Computed values

3rd TS of Zr-O scission in ZrO2 wet etching (etchant H3PO4, water solvent, cluster model Zr(OH)3-OZr(OH)3), 2 further explicit waters, etchant at 1 mol/L, a path on which the metal first binds the new group; at this point: Zr-O forms by ωB97M-V/SMD//B3LYP-D4 -> Zr–O(leaving group) Wiberg bond index 0.51, IAO-derived charge of the zirconium center 1.79 e, IAO charge on the leaving O -0.81 e, WBI(Zr–O, forming) 0.07
first intermediate on the H3O⁺-assisted HF route for aqueous cleavage of the Zr–O bond of Zr(OH)F2–OZr(OH)3 (cluster model of ZrO2), 3 further explicit waters, etchant at 1 mol/L, its parts already together, a path on which the metal first binds the new group; at this point: with the bond whole and a new group other than water on the metal by ωB97M-V/SMD//B3LYP-D4 -> Zr–O(leaving group) Wiberg bond index 0.94, IAO-derived charge of the zirconium center 1.84 e, IAO charge on the leaving O -0.78 e